DFT results

α-quartz SiO2(0001) after exchange of 1.4 O/nm² for F at a F:O ratio of 2:1, starting from the bare siloxane termination, removal of one surface atom as SiF4(g), 1.44 nm² surface cell by r2SCAN+rVV10 (remark: not checked against measurements; an upper bound) -> removal energy of the most easily removed site found, with surface species providing any ligands 5.53 eV
an O vacancy with added 2 H near the interface of amorphous Al2O3 on amorphous InGa3Zn2O8, 0.8 Å into the amorphous InGa3Zn2O8 from interface 2 by HSE06 hybrid DFT (remark: one site in one model; shallow levels aren't counted; the passivant doesn't stay bonded at the defect) -> thermodynamically stable charge state for all Fermi levels in the gap of amorphous InGa3Zn2O8 4 e
gas-phase dissociation AlCl(NMe2)2⁺ → AlCl(NMe2)⁺ + NMe2 by ωB97M-V//ωB97X-D3(BJ) (remark: not checked against measurements) -> fragmentation energy at 0 K 3.03 eV
W(110) + 3.5 Cl nm⁻² (terrace), etch step *WO2Cl + *Cl → WO2Cl2(g) (the W is an adatom, and takes Cl from the terrace), 1.13 nm² surface cell by transition-state theory on RPBE//r2SCAN+rVV10 (remark: not checked against measurements; the products lie above the transition state) -> decimal logarithm of the rate constant for surmounting the barrier (s⁻¹) at T = 25 °C 6.1, decimal logarithm of the rate constant for surmounting the barrier (s⁻¹) at T = 250 °C 8.9, decimal logarithm of the rate constant for surmounting the barrier (s⁻¹) at T = 600 °C 10.3
bare Pt(111), one impact of a neutral 14.3 eV Xe atom, incident at 45° from the normal, on a line that passes 1.72 Å from Pt at the top and 1.99 Å from Pt at the top, slab at 0 K, depths below the host's highest atom, negative above it by r2SCAN molecular dynamics (remark: one trajectory, not a mean) -> shortest projectile–atom distance in the 80.5 fs snapshot 2.11 Å, shortest projectile–atom distance in the 90.9 fs snapshot 2.24 Å, shortest projectile–atom distance in the 127.8 fs snapshot 2.28 Å, shortest projectile–atom distance in the 164.5 fs snapshot 3.11 Å, shortest projectile–atom distance in the 218 fs snapshot 3.96 Å, shortest projectile–atom distance in the 253.7 fs snapshot 4.63 Å
V_O defect in the interface region of a-HfO2 on a-InGa3Zn2O8, d = 2.5 Å from interface 1 into a-InGa3Zn2O8, first shell 2 Ga / 1 In by HSE06 hybrid DFT (remark: one site in one model; one charge is only metastable; the glass itself may hold the carrier; includes a wider rearrangement of the stack; not converged with the cell's size; a lower structure may be missing; this method missed its lab check; includes rebonding) -> Franck–Condon (vertical) transition level from charge +1 to +2, above Ev of a-InGa3Zn2O8 2.06 eV, energy gained by relaxing the defect in charge state +2 from the geometry of charge state +1 1.17 eV, mass-weighted distortion ΔQ (+2/+1) 6.1 amu^½ Å
gas-phase reaction BMe2Et → BMeEt + Me by CCSD(T)//PBE0-D3(BJ) (remark: not checked against measurements) -> bond dissociation enthalpy at 298 K 428.8 kJ mol⁻¹
a free-standing (110) film of 4 cation layers cut from tetragonal (P42/nmc) ZrO2, indexed on a 3.6 × 3.6 × 5.2 Å cell, in-plane lattice relaxed, with areas as cut, bare, held to its symmetry by r2SCAN+rVV10 (remark: not checked against measurements; keeps its phase only while its symmetry is held) -> ECoN in cation layer 1 from the surface (mean of both sides) 5.1, ECoN in cation layer 2 from the surface (mean of both sides) 6.6
clean, 2×1-reconstructed (001) face of silicon, band of the wag of H bonded to Ge and Si (mixed with the torsion of GeH2 bonded to Ge; one mode per cell) at the reacting site after the step Ge2H6(g) → Ge2H5* + H* (at neighbouring atoms of two dimers in one row (bare Si and bare Si)), cell area 2.4 nm² by GGA-PBEsol (remark: not checked against measurements; the product may have lower forms) -> integrated IR absorption intensity per cell, polarised along the surface normal 1.5 km/mol
the gas-phase dissociative ionization e⁻ + GaMe(Me-amd) → Ga(Me-amd)⁺ + CH3 + 2 e⁻, Me-amd: N,N'-dimethylacetamidinato by B2GP-PLYP-D3(BJ)//ωB97X-D3(BJ) (remark: not checked against measurements) -> 0 K thermochemical threshold energy 8.50 eV
reaction RhH(CO)(g) → Rh(CO)(g) + H(g) by B2GP-PLYP-D3(BJ)//ωB97X-D3(BJ) (remark: not checked against measurements) -> bond dissociation energy D_0 2.73 eV
gaseous Co(C2Me2)(CO)(NO)⁺, doublet, cation of: (2-butyne)(carbonyl)(nitrosyl)cobalt by ωB97X-D3(BJ) -> ZPVE 2.725 eV
isolated neutral Zr–Ag atom pair, lowest electronic state found, relative to the separated-atom limit by scalar-relativistic r2SCAN (remark: not checked against measurements) -> E_int at R = 0.3 Å 11075.2 eV, E_int at R = 0.35 Å 7591.0 eV, E_int at R = 0.4 Å 5297.9 eV, E_int at R = 0.45 Å 3737.4 eV, E_int at R = 0.5 Å 2724.1 eV, E_int at R = 0.6 Å 1557.5 eV
amorphous In-Ga mixed oxide with a molar In-to-Ga ratio of 1:5, O atom (bonded to 1 In and 2 Ga at 1.86 to 2.08 Å), defect-free, melt-quenched sample 1 by r2SCAN meta-GGA (remark: such values missed their lab check; a learned potential made the glass) -> ¹⁷O quadrupole coupling constant (C_Q) 4.76 MHz, electric-field-gradient (EFG) asymmetry η 0.25
palladium (space group #225), one oxygen atom captured by a single vacancy, O coordination: 3 Pd, incl. E_f(vacancy), O source: O2 gas by PBEsol on rescaled r2SCAN geometries (remark: not checked against measurements; run without spin, though r2SCAN would give the crystal moments) -> E_sol (no ZPE) 1.20 eV, solution energy including r2SCAN zero-point energy 1.23 eV
intrinsic stacking fault lying in the (111) plane of random substitutional fcc Cu0.75Ag0.25, without solute segregation by PBEsol on r2SCAN geometries (remark: the same calculation in r2SCAN missed its lab check) -> areal fault energy 36.4 mJ/m²
monoclinic hafnium oxide, vacancy-tungsten pair (VHf–WHf), charge-state-specific ground-state geometry by DD-r2SCAN (remark: not checked against measurements) -> trap level Et − Ev (-2/-3) 4.29 eV, pressure derivative of the (-2/-3) level position above the valence-band maximum 16 meV/GPa, pressure coefficient of the (-2/-3) transition level relative to the conduction band, as depth below the CBM -8 meV/GPa
zirconium diboride (space group #191), AlB2-type crystal, [1-100] shear loading on (0001), cell otherwise free to relax by r2SCAN meta-GGA (remark: past the first instability in r2SCAN) -> ε⊥ (normal to the slip plane) at shear strain γ = 24.5% 7.4 %, ε⊥ (normal to the slip plane) at shear strain γ = 28% 9.3 %, ε⊥ (normal to the slip plane) at shear strain γ = 31.5% 11.5 %
reaction CoCp(CO)2(g) + 2 Al(CH3)2Cl(g) + 3 H2(g) → CoAl(s) + Al(CH3)Cl2(g) + CH3CHCH2(g) + C2H4(g) + 2 CO(g) + 2 CH3(g) + CH4(g) by ωB97M-V with measured sublimation enthalpies and rev-vdW-DF2's formation energy of the solid (remark: this method missed its lab check) -> reaction enthalpy ΔH at T = 298 K 1.14 eV
Si-O scission by HF (aqueous, HSQ cluster model SiH(OSiH3)2-OSiH3), with 3 extra explicit water molecules and 1 M etchant, via an associative route by r2SCAN-D4/SMD//B3LYP-D4 (remark: this method missed its lab check; in ωB97M-V/SMD it lies below a neighboring minimum, so is no barrier from that side) -> ΔG‡(TS2, H transfer) measured from the separated reactants at 25 °C 40.6 kJ mol⁻¹
a-SiBCN containing 8 at.% H (Si28B24N54C8H10 cell), reaction Si-N + NH3 → Si-NH2 + H-N of one molecule with one Si-N bond, one representative bond, d(Si–N) = 1.75 Å, forming ∠Si–N–Si = 99° and 125°, attacked Si bound to 4 N, leaving N to 3 Si by transition-state theory on r2SCAN+rVV10 (remark: not checked against measurements; the glass is a bond-switching model; this glass's gap and easiest reactions may be those of defects; the attacked bond doesn't fully break; no tunnelling or back reaction) -> base-10 logarithm of the unimolecular rate constant in s⁻¹ for reaction of the pre-reactive complex at 400 °C -24.7, log10 of the reaction rate per bond in s⁻¹ at 400 °C, in equilibrium with the gas at 1 bar -25.9, base-10 logarithm of the unimolecular rate constant in s⁻¹ for reaction of the pre-reactive complex at 900 °C -9.9, log10 of the reaction rate per bond in s⁻¹ at 900 °C, in equilibrium with the gas at 1 bar -12.7
dissociative electron capture by gaseous AsI3 to give AsI2 + I⁻ by r2SCAN-D4//ωB97X-D3(BJ) (remark: not checked against measurements) -> 0 K thermochemical threshold energy -1.16 eV
H interstitial near the Si(111) interface with SiO2, 0.1 Å inside a-SiO2 from interface 2, Si coordination number 2 (q = +1) and 1 (q = -1) by HSE06 hybrid DFT (remark: one site in one model; a metastable level; this method missed its lab check; includes rebonding) -> vertical transition level relative to the Si valence band maximum, q = 0 → +1 0.12 eV, energy gained by relaxing the defect in charge state +1 from the geometry of charge state 0 0.82 eV, mass-weighted distortion ΔQ (+1/0) 4.9 amu^½ Å
a-InGaZnO4 (cooling rate 270 K/ps), Ga atom (bonded to 5 O; 2.45 Å from the defect) at interstitial H (charge -1; as a hydroxyl; nearest metals Zn at 2.4 Å, Ga at 2.4 Å, Ga at 2.5 Å, In at 2.7 Å and Zn at 2.7 Å) by HSE06 on r2SCAN geometries (remark: such values missed their lab check; a learned potential made the glass; the structure isn't a minimum in HSE06; it may ionize in a larger cell; metals trap two of the electrons, and in HSE06 such forms are almost never as stable as charge +1) -> quadrupole interaction constant C_Q of the ⁷¹Ga nucleus 3.0 MHz
isolated neutral Al–Se atom pair, lowest electronic state found, relative to the separated-atom limit by scalar-relativistic PBE0 (remark: not checked against measurements) -> E_int at R = 1.2 Å 33.31 eV, E_int at R = 1.3 Å 21.39 eV, E_int at R = 1.4 Å 12.85 eV, E_int at R = 1.5 Å 6.827 eV, E_int at R = 1.6 Å 2.676 eV, E_int at R = 1.8 Å -1.864 eV
parallel bilayer of WSi2N4 midway between AbBcBbA BcCaCcB and AbBcBbA CaAbAaC stacking, bottom-up stacking notation, uppercase anions, clamped-ion calculation with symmetric dual-gate doping and 300 K carriers by DFT-LDA (remark: not checked against measurements) -> electronic free energy relative to AbBcBbA BcCaCcB stacking with 3×10¹³ holes per cm² 10.06 meV per unit cell, electronic free energy relative to AbBcBbA BcCaCcB stacking with 1×10¹³ holes per cm² 10.11 meV per unit cell, electronic free energy relative to AbBcBbA BcCaCcB stacking with 0.3×10¹³ holes per cm² 10.05 meV per unit cell, electronic free energy relative to AbBcBbA BcCaCcB stacking with no carriers 9.97 meV per unit cell, electronic free energy relative to AbBcBbA BcCaCcB stacking with 0.3×10¹³ electrons per cm² 10.03 meV per unit cell, electronic free energy relative to AbBcBbA BcCaCcB stacking with 1×10¹³ electrons per cm² 10.04 meV per unit cell
amorphous Si3N4 bearing 4.3 fluorine atoms and 4.3 NH groups per square nanometer, full inhibitor layer of (dimethylamino)trimethylsilane (bound by SiMe3(NMe2) → SiC3H9* + C2H6N*, opening a bond of the surface), 0.9 molecules per nm² in a 1.16 nm² surface cell by r2SCAN+rVV10 (remark: another form might fill its gaps; one patch of a glass that a learned potential made; the slab has a lower form; this layer may not form) -> highest occupied level of the slab relative to vacuum -5.54 eV, slab CBM position on the absolute (vacuum) energy scale -1.79 eV
tetragonal germanium dioxide, nitrogen-fluorine pair (NO–FO), charge 0, atom: Ge with 1 N at 1.81 Å, 4 O at 1.82 to 1.92 Å and 1 F at 2.08 Å, 1.8 Å from the defect by HSE06 ΔSCF on r2SCAN geometries (remark: such values missed their lab check) -> binding-energy shift of the Ge 2p photoemission peak from its position in the defect-free material -0.18 eV
bare Mo(110), reaction PhPO3H2 → C6H6O3P* + H* (by C-H scission; PhPO3H2 = phenylphosphonic acid), 1.12 nm² cell, gas at 10 Pa by transition-state theory on optB88-vdW//r2SCAN+rVV10 (remark: r2SCAN+rVV10 missed its lab check on sticking probabilities; assumes that the H is carried off; with estimated vibrations) -> log₁₀ of the net reaction rate per surface site (s⁻¹) at 150 °C, side reactions ignored 3.9, log₁₀ of the net reaction rate per surface site (s⁻¹) at 250 °C, side reactions ignored 4.3, log₁₀ of the net reaction rate per surface site (s⁻¹) at 350 °C, side reactions ignored 4.2, log₁₀ of the net reaction rate per surface site (s⁻¹) at 450 °C, side reactions ignored 4.2
a-In–Ga–Zn–O with cation ratio In:Ga:Zn = 4:2:3, In atom (neighbours O at 2.02, 2.06, 2.14, 2.15 and 2.25 Å; nearest metal In at 3.26 Å; 4.81 Å from the defect) at an O vacancy holding one H (charge 0; as H on metal; the missing O was bonded to 1 In, 1 Ga and 2 Zn; nearest metals In at 1.7 Å, In at 2.2 Å, In at 2.3 Å, Zn at 2.9 Å and Ga at 3.4 Å) by LAK on r2SCAN geometries (remark: a learned potential made the glass; this form is never the stable one in HSE06) -> atomic s spin population ρs in the PAW sphere 0.003 electrons, p-orbital spin population in the atom's PAW sphere 0.002 electrons, d component of the site-projected spin magnetisation (PAW sphere) 0.001 electrons
the gas-phase dissociative electron attachment e⁻ + BBr2(SH) → BBr2⁻ + SH by r2SCAN-D4//ωB97X-D3(BJ) (remark: not checked against measurements) -> 0 K thermochemical threshold energy 2.87 eV
uncovered (111) face of CoSi2 with a terminal silicon–cobalt–silicon trilayer, O atom (in C4CoO4; bonded to C; O-C 1.18 Å) of reacted Co2(CO)8 (split into 2 × C4CoO4 (on Co and Si)), coverage 0.91 × 10¹⁴ cm⁻² by PBEsol ΔSCF on r2SCAN+rVV10 geometries (remark: its lab check passed, but had no case like this; other products may be lower) -> EB(O 1s) (EF = 0, calibrated to one experimental line) 531.15 eV